First-principles data

| compound | symmetry | system | theory | remark | result |
|---|---|---|---|---|---|
| SnSi5N8 | Pm | neutral Si monovacancy (V_Si) (site 2 of 5), 28-atom simulation cell, with respect to the elemental phases | PBEsol | - | formation energy 7.25 eV |
| Al2In3P3As2 | Imm2 | neutral In-on-As antisite defect (In_As) (next to 4 In), 30 atoms/cell | HSE06 | - | computed widest gap near the Fermi level 0.478 eV; computed gap between filled and empty levels 0.000 eV |
| (100)-oriented Nb2TaC3 surface | P4/nmm | film 4.7 angstroms in thickness | HISS+SOC | doubtful: it includes the strain energy of another functional's geometry | surface energy 3.80 J/m2 |
| Cd2RbK3Cl4Br4 | Amm2 | - | MS1 | doubtful | hole mass (harmonic mean over directions) 1.820 m_e |